the reaction SiHCl3* → SiHCl2* + Cl* on Si-terminated CoSi2(111) precovered with 3.4 (EtCp) per nm², 1.49 nm² cell; optB88-vdW//rev-vdW-DF2 (remark: the same calculation in rev-vdW-DF2 missed its lab check on clean surfaces' barriers; the layer rearranges into a lower form than its reference; the layer has a lower arrangement that the search missed; the barrier may be too high, as the path starts above the reactants' lowest state; the barrier may be too low, as DFT didn't follow the whole path); reverse barrier referenced to the products adsorbed separately 1.78 eV
hydroxylated alpha-Al2O3 (0001) carrying 15.3 × 10¹⁴ bridging OH/cm², band of the bend of OH bonded to two Al and Ru (the higher in wavenumber of 2 such; one mode per cell) at the reacting site after the step Ru(dmbd)(CO)3 → Ru(dmbd)(CO)2* + CO (dmbd = 2,3-dimethylbutadiene), 1.4 nm² supercell; r2SCAN+rVV10 (remark: such values missed their lab check in r2SCAN+rVV10; the product may have lower forms); harmonic vibrational wavenumber ν̃ 1137 cm^-1; harmonic wavenumber with deuterium substituted for hydrogen 828 cm^-1
V_O near the a-La2O3/a-HfO2 interface, at a depth of 2.2 Å in amorphous HfO2 from interface 2, 4-fold coordinated by Hf; TASK (remark: one site in one model; a metastable level in HSE06; the defect moves or rebonds away from this site; not converged with the cell's size; a lower structure may be missing; the same calculation in HSE06 missed its lab check); thermodynamic charge-state transition energy (+2/+1) measured from the valence band top of amorphous La2O3 3.24 eV
a 2-atom In cluster on bare cubic TaN(100), distorted, lowest form found, unreacted with the surface; PBEsol (remark: the same calculation in r2SCAN+rVV10 missed its lab check; a soft, vacancy-free slab, unlike the real crystal); energy per atom to break the cluster up completely into isolated adatoms on the surface 0.22 eV; dissociation energy for loss of one atom as an isolated adatom 0.45 eV; Eb = (E_slab + n E_atom − E_cluster/slab)/n 2.66 eV
Ga7AlAs8 in F-43m, substitutional Ba impurity at the Ga site (Ba_Ga), ordered alloy, 24g Wyckoff site, 4-fold As coordination, average bond length 2.46 Å; r2SCAN with HSE06 band edges (remark: this method missed its lab check on levels); zero-phonon transition energy for electron capture by the q = 0 defect 0.75 eV; Franck–Condon relaxation energy on electron trapping by the 0 charge state 0.31 eV; avg. phonon energy (e⁻ capture at q = 0) 16 meV; lower bound on the Huang–Rhys factor S for electron capture in charge state 0 19.1; classical energy barrier to non-radiative electron capture by the defect in charge state 0 0.16 eV; luminescence band width at 300 K for capture of an electron by the defect with charge 0 0.30 eV
HZO in Pc, Ga-W pair (Ga_Hf–W_Hf), polar orthorhombic phase, Hf and Zr in alternate (001) planes, charge 0, spin 1/2, about C1 symmetry, nucleus: Zr with 7 O at 2.06 to 2.27 Å, 3.39 Å from the atom with the most spin; HSE06 (remark: hardly checked against measurements for such a metal; the isotropic part is numerically unsure by about 3 MHz; the isotropic part lacks core polarization); ⁹¹Zr hyperfine interaction tensor eigenvalue closest to zero -7.56 MHz; zirconium-91 principal hyperfine coupling (intermediate in magnitude) -8.42 MHz; largest-magnitude principal value of the ⁹¹Zr hyperfine tensor -10.3 MHz
amorphous In-Ga-Zn-O (In:Ga:Zn = 1:3:2), O atom (of a hydroxyl; neighbours Zn at 2.01 Å (which has 4 O), In at 2.21 Å (5 O), Zn at 2.23 Å (4 O); H at 0.971 Å; 0.97 Å from the defect) at interstitial H (charge +1; as a hydroxyl; nearest metals Zn at 2.4 Å, In at 2.5 Å, Zn at 2.6 Å, Ga at 2.8 Å and Zn at 3.5 Å); r2SCAN with half a core hole (remark: such values missed their lab check; a learned potential made the glass); O K-edge NEXAFS onset shift referenced to the same atom without the defect 2.31 eV; defect-induced shift of the same atom's O K-edge absorption centroid 1.30 eV
4H-silicon carbide, S-vacancy pair (S_C–V_Si), 4H polytype, charge 0, spin 1, on the hexagonal site of C and the hexagonal site of Si, about Cs symmetry, nucleus: Si with 4 C at 1.83 to 1.91 Å, 1.83 Å from the atom with the most spin, mean of 2 alike, the higher in isotropic coupling's size of 2 such; PBEsol on HSE06 geometries (remark: the isotropic part lacks core polarization); ²⁹Si isotropic hyperfine coupling constant 9.51 MHz; silicon-29 dipolar hyperfine coupling constant (A∥ − A_iso)/2 -0.44 MHz
OH-terminated amorphous HfO2 (6.7 OH nm⁻²), Cl atom (bonded to Ta; accepting an H bond from O; one of 3 alike) of intact adsorbed TaCl5, surface coverage 0.84 nm⁻²; r2SCAN ΔSCF on r2SCAN+rVV10 geometries (remark: not checked against measurements; one small patch, and a learned potential made the glass; a bond of the surface opens); Cl 2p3/2 core-level shift vs. the mean of the 5 Cl atoms bonded to Ta in gas-phase TaCl5 -2.98 eV; Cl 2p3/2 initial-state CLS relative to the Cl bonded to Ta in the free TaCl5 molecule, mean of 5 such atoms -2.16 eV; ΔBE_final(Cl 2p3/2) vs. Cl bonded to Ta in gas-phase TaCl5, averaged over 5 atoms of this kind -0.82 eV
otherwise H-covered Si(001)-2×1, band of the symmetric Ge-H stretch of GeH3 bonded to Ge (one mode per cell) at the reacting site after the step Ge2H6(g) → Ge2H5* + H* (at the two atoms of one dimer (bare Ge and bare Ge)), 2.4 nm² cell; rev-vdW-DF2 (remark: the product may have lower forms); mean length of the bonds involved in the stretch 1.542 Å
Mn-doped InP (F-43m, 6.1×10²⁰ cm⁻³, 3.12% of In sites substituted), neutral dopants in periodic images, cell of undoped host at r2SCAN+rVV10, -43m, no SOC; LAK on r2SCAN geometries (remark: not checked against measurements); EV − EF (undoped host with the same number of holes in jellium) 0.165 eV
gaseous YCl2(OEt), name: dichloro(ethoxo)yttrium; G0W0@ωB97X-D3(BJ)//ωB97X-D3(BJ) (remark: not checked against measurements); negative of the energy of occupied level 7 relative to vacuum, counted from the highest, degenerate levels grouped 14.6 eV; negative of the energy of occupied level 8 relative to vacuum, counted from the highest, degenerate levels grouped 16.0 eV; negative of the energy of occupied level 9 relative to vacuum, counted from the highest, degenerate levels grouped 16.5 eV; negative of the energy of occupied level 10 relative to vacuum, counted from the highest, degenerate levels grouped 20.5 eV; negative of the energy of occupied level 11 relative to vacuum, counted from the highest, degenerate levels grouped 23.6 eV; negative of the energy of occupied level 12 relative to vacuum, counted from the highest, degenerate levels grouped 24.1 eV
adsorbed SiCl3F on Si/Ti-terminated Ti5Si3(0001); optB88-vdW//rev-vdW-DF2 (remark: the same calculation in rev-vdW-DF2 missed its lab check on binding energies; the program warned about an electronic state); free energy of adsorption with harmonic vibrational contributions at 200 °C and 10 Pa -1.11 eV; free energy of adsorption with harmonic vibrational contributions at 300 °C and 10 Pa -0.85 eV; free energy of adsorption with harmonic vibrational contributions at 400 °C and 10 Pa -0.61 eV
am-Ga2O3, Ga atom (bonded to 4 O; to 5 O without the defect; 2.18 Å from the defect) at an O vacancy holding one H (charge +1; as H on metal; the missing O was bonded to 3 Ga; nearest metals Ga at 1.9 Å, Ga at 1.9 Å, Ga at 2.2 Å, Ga at 3.2 Å and Ga at 3.4 Å); HSE06 on r2SCAN geometries (remark: such values missed their lab check; a learned potential made the glass); C_Q(⁷¹Ga) 29.0 MHz
amorphous Si2N2O with 1.7 NH2, 3.4 OH and 3.4 NH per nm², O atom (bonded to N of the surface) of reacted O2 (split into O (on N) and O (on Si)), coverage 0.85 per nm²; r2SCAN ΔSCF on r2SCAN+rVV10 geometries (remark: not checked against measurements; one small patch, and a learned potential made the glass; the surface is metastable, as it has a lower form; other products may be lower); ΔBE_initial(O 1s) vs. O bonded to 2 H in H2O(g) 2.41 eV
hydroxylated monoclinic ZrO2(-111), with 4.5 bridging OH per nm², reacted HfCp2Cl2 (split into C10H10ClHf (on O) and Cl (on Zr)), coverage 0.75 per nm²; r2SCAN on r2SCAN+rVV10 geometries (remark: other products may be lower); vacuum level with the adsorbate relative to that of the adsorbate-free surface -0.56 eV